Simulation summary

A neutral vacant Ir site (VIr) in bilayer iridate Sr3Ir2O7 (Ccce, #68) (48-site supercell, all Δμ = 0 relative to the elemental phases) was studied in PET-OMAD-S (machine-learned potential), where its energy of formation equals 1.2 eV.
Within LDA, a neutral vacant O site (VO) (next to 3 Al) in hexagonal In2GaAlO6 (P-6m2, #187) (30-site supercell, all Δμ = 0 relative to the elemental phases) (remark: doubtful: it includes the strain energy of another functional's geometry) is found to have an energy of formation of 6.9 eV.
As measured, Pt (fcc, Fm-3m) has a vacancy formation energy of 1.3 eV. A neutral Pt vacancy in Pt (Fm-3m) (27-atom cell, from the pure elements) was studied in AM05 (remark: doubtful: it includes the strain energy of another functional's geometry), where its energy of formation equals 1.2 eV.
Neutral H at an interstitial site (H_i) in trigonal ZrTa2C3 (P-3m1, #164) (36-site supercell, all Δμ = 0 relative to the elemental phases) was studied in PET-MAD-S 1.6 (machine-learned potential), where its energy of formation equals 0.9 eV.
Within r²SCAN, a neutral vacant Ta site (VTa) (site 1 of 2) in monoclinic ZrTa4C5 (C2/m, #12) (30-site supercell, all Δμ = 0 relative to the elemental phases) is found to have an energy of formation of 4.5 eV.
A neutral Si vacancy (site 3 of 10) in GeSi5 (P3m1) (48-atom cell, Si-rich) was studied in PBE, where its energy of formation equals 2.8 eV.
Neutral F at an interstitial site (F_i) in monoclinic W2Mo2Se7Te (Cm, #8) (24-site supercell, all Δμ = 0 relative to the elemental phases) was studied in r²SCAN (remark: doubtful: it includes the strain energy of another functional's geometry), where its energy of formation equals -0.4 eV.
Within SevenNet-l3i5 (machine-learned potential), a neutral O vacancy (site 2 of 4) in Ge3SiO8 (P2) (24-atom cell, from the pure elements) is found to have an energy of formation of 4.0 eV.
Within PBEsol, a neutral P vacancy in Al3GaP4 (P-43m) (32-atom cell, from the pure elements) is found to have an energy of formation of 4.0 eV.
Within PBEsol, a neutral Sn interstitial in stannite Cu2CdSnSe4 (I-42m) (32-atom cell, from the pure elements) is found to have an energy of formation of 1.8 eV.
Within PBE, a neutral In vacancy in In2GaTe3 (P-3m1) (24-atom cell, from the pure elements) (remark: doubtful: it includes the strain energy of another functional's geometry) is found to have an energy of formation of 0.3 eV.
Neutral Al on the Sc site (AlSc) (site 2 of 2) in rhombohedral Sc3Al2N5 (R-3m, #166) (40-site supercell, all Δμ = 0 relative to the elemental phases) was studied in PBE, where its energy of formation equals 1.8 eV.
Within PBEsol, a neutral vacant Zr site (VZr) in tetragonal HfZrGe2S2 (P4mm, #99) (24-site supercell, all Δμ = 0 relative to the elemental phases) (remark: doubtful: it includes the strain energy of another functional's geometry) is found to have an energy of formation of 3.8 eV.
Within PBEsol, a neutral Al vacancy in alpha-LiAlO2 (R-3m) (64-atom cell, from the pure elements) is found to have an energy of formation of 12.0 eV.
A neutral vacant O site (VO) (site 8 of 8) in monoclinic CdZn3O4 (Cm, #8) (32-site supercell, all Δμ = 0 relative to the elemental phases) was studied in MACE-MPA-0 (machine-learned potential), where its energy of formation equals 3.7 eV.
Within SevenNet-l3i5 (machine-learned potential), a neutral vacant In site (VIn) in rhombohedral InGaO3 (R-3, #148) (40-site supercell, all Δμ = 0 relative to the elemental phases) is found to have an energy of formation of 7.6 eV.
Within LDA, a neutral Se vacancy (site 1 of 5) in W4Se5Te3 (Pm) (24-atom cell, from the pure elements) (remark: doubtful: it includes the strain energy of another functional's geometry) is found to have an energy of formation of 3.8 eV.
Within MACE-MPA-0 (machine-learned potential), a neutral In vacancy (site 2 of 3) in In3AlO6 (R3) (40-atom cell, from the pure elements) is found to have an energy of formation of 6.4 eV.
A neutral Pt vacancy in Pt2Si (I4/mmm) (24-atom cell, Si-rich) was studied in PBEsol, where its energy of formation equals 0.8 eV.
Within MS2, a neutral vacant Si site (VSi) in orthorhombic Ni2Si (supercell size: 24 atoms, chemical potential limit: Ni-rich) (remark: doubtful: it includes the strain energy of another functional's geometry) is found to have an energy of formation of 1.0 eV.
Neutral Li at an interstitial site (Li_i) in alpha-Sn (32-site supercell, all Δμ = 0 relative to the elemental phases) was studied in PBE, where its energy of formation equals -0.3 eV.
A neutral vacant Si site (VSi) in orthorhombic ZrSiS (Cmme, #67) (24-atom supercell at +1.6% equibiaxial strain parallel to (110), pure elements as reservoirs) was studied in LDA (remark: doubtful: it includes the strain energy of another functional's geometry), where its energy of formation equals 2.3 eV.
A neutral O vacancy (next to 1 Ga and 3 In) in InGaZnO4 (R3m) (28-atom cell, from the pure elements) was studied in LDA, where its energy of formation equals 4.9 eV.
A neutral vacant Al site (VAl) in orthorhombic InGa2AlSb4 (Pmm2, #25) (32-site supercell, all Δμ = 0 relative to the elemental phases) was studied in PBEsol, where its energy of formation equals 2.1 eV.